{"compound": "CaS2", "space_group": "I4/mmm", "method": "TPSS", "calculated minimum vertical band gap [eV]": 1.752}
{"compound": "InAlSb2", "space_group": "R3m", "system": "at 1.5 GPa", "method": "DFT-PBE", "remark": "without LO-TO splitting", "highest-frequency Γ mode without LO–TO splitting [1/cm]": 309}